Relaxed structures from a DFT study of SiH3(NMe2) adsorbed on α-quartz SiO2(0001) with 9.7 F per nm²

They can include metastable forms and reference structures, such as a clean host or a free molecule. Learned potentials proposed many of the starting structures, and made any amorphous part.

A slab (C2F14H23NO70Si36), relaxed in r2SCAN+rVV10 with the first 56 atoms held:
146
Lattice="12.8783 0 0 -6.4392 11.153 0 0 0 31" pbc="T T F"
O 4.898 0.035 5
H 0.004 0.703 5.009
O 0.299 1.628 5
H 8.283 2.296 5.009
O 8.578 3.221 5
H 3.683 3.89 5.009
O 3.978 4.815 5
H -0.916 5.483 5.009
O -0.621 6.408 5
H 7.363 7.076 5.009
O 7.658 8.001 5
H 2.764 8.669 5.009
O 3.058 9.595 5
H -1.836 10.263 5.009
H 6.634 0.006 5.192
H 2.035 1.599 5.192
H 10.314 3.192 5.192
H 5.714 4.786 5.192
H 1.115 6.379 5.192
H -3.485 7.972 5.192
H 4.794 9.565 5.192
O 7.541 0.274 5.441
O 2.942 1.867 5.441
O -1.658 3.46 5.441
O 6.621 5.053 5.441
O 2.022 6.647 5.441
O -2.578 8.24 5.441
O 5.701 9.833 5.441
Si 4.106 0.968 6.098
Si -0.493 2.562 6.098
Si 7.786 4.155 6.098
Si 3.187 5.748 6.098
Si -1.413 7.341 6.098
Si 6.866 8.935 6.098
Si 2.267 10.528 6.098
O 9.677 0.513 6.697
O 5.077 2.107 6.697
O 0.478 3.7 6.697
O 8.757 5.293 6.697
O 4.157 6.887 6.697
O -0.442 8.48 6.697
O -5.042 10.073 6.697
O -0.869 1.538 7.291
O 7.41 3.131 7.291
O 2.81 4.724 7.291
O -1.789 6.317 7.291
O 6.49 7.911 7.291
O 1.891 9.504 7.291
O -2.709 11.097 7.291
Si 10.744 0.739 7.89
Si 6.144 2.333 7.89
Si 1.545 3.926 7.89
Si -3.054 5.519 7.89
Si 5.224 7.113 7.89
Si 0.625 8.706 7.89
Si -3.974 10.299 7.89
O 6.639 0.921 8.487
O 2.04 2.514 8.491
O 10.319 4.107 8.491
O 5.715 5.702 8.494
O 1.12 7.295 8.492
O -3.473 8.888 8.488
O 4.805 10.481 8.488
O 10.044 1.574 9.085
O 5.445 3.169 9.086
O 0.848 4.762 9.086
O 9.125 6.355 9.084
O 4.525 7.95 9.085
O -0.071 9.543 9.087
O -4.672 11.133 9.086
Si 1.713 1.476 9.686
Si 9.991 3.069 9.686
Si 5.392 4.664 9.691
Si 0.793 6.256 9.688
Si -3.803 7.851 9.684
Si 4.475 9.446 9.685
Si -0.123 11.04 9.686
O 4.85 0.151 10.303
O 0.244 1.735 10.298
O 8.526 3.334 10.302
O 3.928 4.927 10.315
O -0.675 6.515 10.299
O 7.608 8.12 10.291
O 3.01 9.718 10.298
O 7.407 0.09 10.861
O 2.801 1.668 10.867
O -1.799 3.26 10.866
O 6.483 4.856 10.868
O 1.88 6.449 10.869
O -2.719 8.037 10.867
O 5.563 9.635 10.865
Si 4.11 0.965 11.489
Si -0.491 2.552 11.485
Si 7.79 4.149 11.49
Si 3.187 5.747 11.497
Si -1.409 7.332 11.487
Si 6.873 8.93 11.482
Si 2.271 10.53 11.486
O 9.688 0.5 12.109
O 5.082 2.099 12.1
O 0.49 3.686 12.084
O 8.766 5.28 12.101
O 4.16 6.881 12.108
O -0.432 8.461 12.091
O -5.031 10.061 12.095
O -0.869 1.547 12.687
O 7.408 3.139 12.687
O 2.8 4.743 12.7
O -1.787 6.321 12.686
O 6.5 7.908 12.672
O 1.878 9.513 12.669
O -2.709 11.106 12.686
Si 10.818 0.637 13.25
Si 6.205 2.242 13.245
Si 1.599 3.834 13.241
Si -2.989 5.424 13.245
Si 5.295 7.024 13.241
Si 0.682 8.625 13.245
Si -3.91 10.207 13.243
F 6.771 0.829 13.641
F 2.174 2.426 13.643
F 10.456 4.011 13.642
F 5.851 5.607 13.642
F -3.342 8.795 13.64
F 4.966 10.38 13.624
F 1.253 7.218 13.659
F 10.206 1.257 14.547
F 5.58 2.871 14.532
F 0.949 4.452 14.522
F 9.267 6.052 14.534
F 4.694 7.665 14.533
F 0.013 9.257 14.51
F -4.537 10.834 14.529
H 2.656 9.578 15.288
H 2.75 5.926 15.769
H 0.252 6.734 16.018
Si 2.561 9.123 16.712
C 2.856 6.376 16.767
H 3.9 6.659 16.902
N 1.993 7.526 16.949
C 0.582 7.193 16.961
H -0.019 8.086 17.131
H 3.933 9.218 17.268
H 1.623 10.05 17.391
H 2.613 5.603 17.505
H 0.368 6.479 17.765

A slab (C2F14H23NO70Si36), relaxed in r2SCAN+rVV10 with the first 56 atoms held:
146
Lattice="12.8783 0 0 -6.4392 11.153 0 0 0 31" pbc="T T F"
O 4.898 0.035 5
H 0.004 0.703 5.009
O 0.299 1.628 5
H 8.283 2.296 5.009
O 8.578 3.221 5
H 3.683 3.89 5.009
O 3.978 4.815 5
H -0.916 5.483 5.009
O -0.621 6.408 5
H 7.363 7.076 5.009
O 7.658 8.001 5
H 2.764 8.669 5.009
O 3.058 9.595 5
H -1.836 10.263 5.009
H 6.634 0.006 5.192
H 2.035 1.599 5.192
H 10.314 3.192 5.192
H 5.714 4.786 5.192
H 1.115 6.379 5.192
H -3.485 7.972 5.192
H 4.794 9.565 5.192
O 7.541 0.274 5.441
O 2.942 1.867 5.441
O -1.658 3.46 5.441
O 6.621 5.053 5.441
O 2.022 6.647 5.441
O -2.578 8.24 5.441
O 5.701 9.833 5.441
Si 4.106 0.968 6.098
Si -0.493 2.562 6.098
Si 7.786 4.155 6.098
Si 3.187 5.748 6.098
Si -1.413 7.341 6.098
Si 6.866 8.935 6.098
Si 2.267 10.528 6.098
O 9.677 0.513 6.697
O 5.077 2.107 6.697
O 0.478 3.7 6.697
O 8.757 5.293 6.697
O 4.157 6.887 6.697
O -0.442 8.48 6.697
O -5.042 10.073 6.697
O -0.869 1.538 7.291
O 7.41 3.131 7.291
O 2.81 4.724 7.291
O -1.789 6.317 7.291
O 6.49 7.911 7.291
O 1.891 9.504 7.291
O -2.709 11.097 7.291
Si 10.744 0.739 7.89
Si 6.144 2.333 7.89
Si 1.545 3.926 7.89
Si -3.054 5.519 7.89
Si 5.224 7.113 7.89
Si 0.625 8.706 7.89
Si -3.974 10.299 7.89
O 6.641 0.92 8.488
O 2.042 2.515 8.49
O 10.317 4.107 8.49
O 5.719 5.701 8.492
O 1.124 7.292 8.481
O -3.489 8.886 8.496
O 4.804 10.484 8.495
O 10.044 1.577 9.086
O 5.449 3.166 9.088
O 0.842 4.76 9.083
O 9.126 6.355 9.087
O 4.527 7.951 9.084
O -0.069 9.541 9.089
O -4.672 11.137 9.085
Si 1.716 1.478 9.687
Si 9.992 3.071 9.688
Si 5.39 4.662 9.685
Si 0.793 6.258 9.677
Si -3.809 7.848 9.694
Si 4.481 9.444 9.691
Si -0.12 11.038 9.687
O 4.854 0.15 10.304
O 0.252 1.746 10.305
O 8.527 3.337 10.309
O 3.914 4.912 10.284
O -0.674 6.53 10.285
O 7.609 8.101 10.327
O 3.015 9.712 10.307
O 7.409 0.082 10.864
O 2.807 1.671 10.865
O -1.793 3.27 10.863
O 6.473 4.856 10.871
O 1.879 6.449 10.857
O -2.713 8.048 10.865
O 5.57 9.632 10.87
Si 4.115 0.968 11.488
Si -0.483 2.57 11.487
Si 7.787 4.16 11.489
Si 3.194 5.747 11.468
Si -1.401 7.343 11.479
Si 6.87 8.925 11.509
Si 2.279 10.532 11.49
O 4.188 6.881 12.033
O 9.693 0.513 12.097
O 5.09 2.103 12.094
O 0.496 3.703 12.089
O 8.763 5.296 12.091
O -0.423 8.471 12.09
O -5.027 10.057 12.11
O -0.866 1.569 12.692
O 7.406 3.161 12.698
O 2.818 4.755 12.684
O -1.775 6.321 12.669
O 6.476 7.93 12.718
O 1.894 9.525 12.69
O -2.704 11.113 12.688
Si 10.813 0.665 13.245
Si 6.206 2.254 13.245
Si 1.618 3.852 13.236
Si -2.983 5.435 13.228
Si 5.235 7.065 13.247
Si 0.695 8.62 13.24
Si -3.898 10.206 13.249
F 6.779 0.845 13.645
F 2.188 2.44 13.632
F 10.449 4.019 13.629
F 1.266 7.209 13.636
F -3.314 8.797 13.632
F 4.952 10.412 13.642
F 5.755 5.659 13.718
F 4.486 7.765 14.424
F 10.18 1.289 14.53
F 5.571 2.877 14.53
F 0.99 4.474 14.524
F 9.287 6.075 14.516
F 0.061 9.242 14.525
F -4.515 10.833 14.541
H 6.69 4.706 16.24
H -4.56 8.233 16.154
H 6.116 9.28 16.339
H 4.444 5.742 16.495
H 8.12 5.686 16.592
N 6.292 6.715 16.695
C 7.083 5.509 16.874
Si 7.034 8.256 16.895
H 4.34 7.443 16.966
C 4.911 6.525 17.103
H 7.065 5.152 17.914
H 4.829 6.22 18.157
H 7.334 8.636 18.309
